[r2SCAN+rVV10] PbPoTe in Fmmm: net magnetic moment = 0.00 μB per atom
[DFT-r2SCAN] Ag3Sn2Si3P6 in I-43m: shear modulus = 39 GPa, Young's modulus = 100 GPa
[DFT-r2SCAN] VCo3 in Pm-3m: largest atomic moment = 1.13 μB, magnetisation = 0.50 T, size of the spin polarisation at Fermi level = 93 %
[Boltzmann equation in r2SCAN+rVV10] Cs2AgSbSe4 in Fddd, #70, temperature: 300: mean width of the phonons, as a share of their frequency, at 300 K by the Boltzmann equation in r2SCAN = 15.86 %
[DFT-r2SCAN] monoclinic GaAlO3 in C2/m, #12: volume = 9.8 Å³ per atom
[DFT-r2SCAN] CaC2-type yttrium dicarbide: density = 4.49 g/cm³, energy above competing phases = 53 meV/atom, cohesive energy = 6.81 eV/atom, states at Fermi level = 0.25 per eV per atom [lab value: density 4.528 g/cm³ (CaC2 type), cohesive energy 6.81 eV per atom (tetragonal, atomization energy from thermochemical data at 298 K)]
[DFT-r2SCAN] Ni3Ge2 in P-6m2, #187: formation energy = -0.22 eV per atom
[DFT-HSE06] LaCu2O4 in C2/m, #12, temperature: 300: share of the heat-carrying phonons' scattering that is by four-phonon collisions at 300 K by the Boltzmann equation in HSE06 = 5.4 %, free path beyond which half of the heat is carried at 300 K by the Boltzmann equation in HSE06 = 18.9 nm
[DFT-r2SCAN] magnesium orthovanadate in R-3m, #166, (02-21)-oriented surface: surface energy = 1.04 J/m²
[DFT-PBEsol] Ti4NbN4 in I4/m, #87: net magnetic moment = 0.00 μB per atom
[DFT-r2SCAN] LaAlTeO6 in P-6c2, #188: volume = 12.9 Å³ per atom
[r2SCAN+rVV10] Li2W4O8I3Br7 in P-1, #2: formation energy = -1.49 eV per atom
[DFT-r2SCAN] Y2Cu3Zn14 in R-3m, #166, (10-11)-oriented surface: work function = 4.00 eV
[r2SCAN+D4] antimony telluroiodide in C2/m, #12: net magnetic moment = 0.00 μB per atom
[Boltzmann equation in PET-MAD, on a structure that the potential relaxed and DFT didn't] ZnCN2 in I-4m2, temperature: 300: mean lattice thermal conductivity at 300 K by the Boltzmann equation in a learned potential = 7.97 W/(m K), lattice thermal conductivity in its best direction at 300 K by the Boltzmann equation in a learned potential = 9.29 W/(m K), lattice thermal conductivity in its worst direction at 300 K by the Boltzmann equation in a learned potential = 5.35 W/(m K), ratio of the best direction's lattice thermal conductivity to the worst's at 300 K by the Boltzmann equation in a learned potential = 1.74, mean lattice thermal conductivity with one isotope of each element at 300 K by the Boltzmann equation in a learned potential = 8.10 W/(m K), mean width of the phonons, as a share of their frequency, at 300 K by the Boltzmann equation in a learned potential = 4.15 %
[r2SCAN's bands fitted to HSE06's (with spin-orbit coupling)] Sc3InTe6 in R3, #146, temperature: 900, bands: hse06, carriers: holes, doping: 19: band gap of the bands used, in HSE06 with spin-orbit coupling = 0.42 eV